First-principles data

| crystal | space group | case | functional | remark | result |
|---|---|---|---|---|---|
| triclinic C3H5N9 | P-1 | biaxially strained by -1.5% in the (001) plane | r²SCAN+D3(BJ) | doubtful | reciprocal of the direction-averaged inverse hole effective mass 5.331 m0 |
| orthorhombic CuBiTe3 | Cmc21 | - | r2SCAN meta-GGA | - | reciprocal of the direction-averaged inverse hole effective mass 0.388 m0 |
| LiCuPb2Cl6 | R3 | - | DFT (PBEsol) | doubtful | reciprocal of the direction-averaged inverse hole effective mass 4.239 m0 |
| Al2Se5 | C2/m | at 3 GPa | rev-vdW-DF2 | - | reciprocal of the direction-averaged inverse hole effective mass 0.758 m0 |
| YCuS2 | P3m1 | - | r2SCAN meta-GGA | - | reciprocal of the direction-averaged inverse hole effective mass 0.545 m0; energy difference ΔE with respect to the C2/m phase 6.71 meV per atom |
| orthorhombic InGa4AlP6 | Pmm2 | - | DFT (PBEsol) | - | reciprocal of the direction-averaged inverse hole effective mass 0.247 m0 |
| rhombohedral SrAsH | R3m | +1.5% (0001) biaxial strain, out-of-plane dimension fixed | r²SCAN-L | - | reciprocal of the direction-averaged inverse hole effective mass 0.308 m0; median energy of optical excitations 4.363 eV; ΔE vs. the undeformed cell 2.238 meV per atom; mean in-plane normal stress in the tension-positive convention 1.304 GPa |
| hexagonal NaNbS2 | P-6m2 | biaxially strained by -2% in the (0001) plane | r2SCAN meta-GGA | - | reciprocal of the direction-averaged inverse hole effective mass 0.695 m0; ΔE vs. the undeformed cell 9.808 meV per atom; mean in-plane normal stress in the tension-positive convention -4.500 GPa |
| tetragonal Cs2InF5 | P4/mmm | - | vdW-DF2 | doubtful | reciprocal of the direction-averaged inverse hole effective mass 5.729 m0 |
| rhombohedral LiYTi2O6 | R3 | - | GLLB-SC | doubtful | reciprocal of the direction-averaged inverse hole effective mass 6.698 m0 |
| thortveitite-type In2Si2O7 | - | biaxially strained by -3% in the (010) plane | HSE06 hybrid DFT | doubtful | reciprocal of the direction-averaged inverse hole effective mass 2.243 m0 |
| orthorhombic KTlAu2I4 | I222 | biaxially strained by -3.6% in the (010) plane | LAK | - | reciprocal of the direction-averaged inverse hole effective mass 2.150 m0 |
| Li3VO4 | I-42m | - | HSE06 hybrid DFT | doubtful | reciprocal of the direction-averaged inverse hole effective mass 5.231 m0 |
| orthorhombic SeO2 | Aea2 | - | LDA+SOC | doubtful | reciprocal of the direction-averaged inverse hole effective mass 1.658 m0 |
| tetragonal Sr3AlO4F | I4/mcm | - | r2SCAN meta-GGA | doubtful | reciprocal of the direction-averaged inverse hole effective mass 1.882 m0 |
| orthorhombic Rb2GeSb2 | Ibam | - | DFT (PBEsol) | - | reciprocal of the direction-averaged inverse hole effective mass 0.566 m0; Hill-averaged shear modulus GH 5.96 GPa; Hill-averaged Young's modulus 15.90 GPa; polycrystalline Poisson's ratio ν (Hill average) 0.335; longitudinal sound speed in the polycrystalline material 2.413 km/s |
| tetragonal K3MnCl5 | I4/mcm | - | r2SCAN meta-GGA | doubtful | reciprocal of the direction-averaged inverse hole effective mass 2.979 m0 |
| alpha-CuGaO2 | - | - | HSE06 hybrid DFT | doubtful: two programs disagree under PBEsol | reciprocal of the direction-averaged inverse hole effective mass 2.315 m0 |
| monoclinic ordered CdHf0.5Zr0.5N2 | P2/m | cell parameters taken from Mg2HfZrN4 | LDA+U | doubtful | reciprocal of the direction-averaged inverse hole effective mass 0.572 m0 |
| rhombohedral ordered Cd0.6Hg0.2Zn0.2S | R3m | - | DFT-LDA | - | reciprocal of the direction-averaged inverse hole effective mass 0.222 m0 |
| rhombohedral ordered Hf0.25Ti0.75O2 | R-3m | - | DFT (PBEsol) | - | reciprocal of the direction-averaged inverse hole effective mass 0.636 m0 |
| monoclinic ScGaInBN4 | Pm | - | r2SCAN meta-GGA | doubtful | reciprocal of the direction-averaged inverse hole effective mass 0.740 m0 |
| orthorhombic MgCdHgSe3 | C2221 | - | r2SCAN meta-GGA | - | reciprocal of the direction-averaged inverse hole effective mass 0.285 m0; Hill-averaged shear modulus GH 15.41 GPa; Hill-averaged Young's modulus 41.93 GPa; polycrystalline Poisson's ratio ν (Hill average) 0.360; longitudinal sound speed in the polycrystalline material 3.537 km/s |
| tetragonal CsBe4As3 | P4/mmm | uniaxial [001] strain of -1.5% | mBEEF | - | reciprocal of the direction-averaged inverse hole effective mass 0.287 m0; ΔE vs. the undeformed cell 1.007 meV per atom; uniaxial stress (+ tensile, − compressive) -1.084 GPa |
| orthorhombic HfO2 | Pmn21 | applied [100]–[010] shear of +1.12% | r2SCAN meta-GGA | doubtful | reciprocal of the direction-averaged inverse hole effective mass 3.202 m0 |
| LiNbS3 | R-3 | - | SCAN+rVV10 | - | reciprocal of the direction-averaged inverse hole effective mass 0.898 m0 |
| triclinic C6H10Cl4N4Pt | P-1 | at 2 GPa | r²SCAN+D3(BJ) | doubtful | reciprocal of the direction-averaged inverse hole effective mass 2.902 m0 |
| Be3Zn4S5Se2 | R3m | +6.75% shear strain between [1-100] and [0001] | DFT (PBEsol) | - | reciprocal of the direction-averaged inverse hole effective mass 0.503 m0; ΔE vs. the undeformed cell 8.835 meV per atom; τ 2.330 GPa |
| monoclinic PNO | Cc | - | DFT (PBEsol) | - | reciprocal of the direction-averaged inverse hole effective mass 1.342 m0; Hill-averaged shear modulus GH 51.82 GPa; Hill-averaged Young's modulus 115.5 GPa; polycrystalline Poisson's ratio ν (Hill average) 0.115; longitudinal sound speed in the polycrystalline material 6.699 km/s |
| monoclinic LaTlInYSe4 | P2/m | - | r2SCAN meta-GGA | - | reciprocal of the direction-averaged inverse hole effective mass 0.295 m0 |
| rhombohedral Cd2Zn5S5Se2 | R3m | - | SG4 | - | reciprocal of the direction-averaged inverse hole effective mass 0.308 m0 |
| Y2ScInN4 | Pmmm | on the lattice of Y2ScGaN4 | r²SCAN+rVV10 | - | reciprocal of the direction-averaged inverse hole effective mass 0.387 m0 |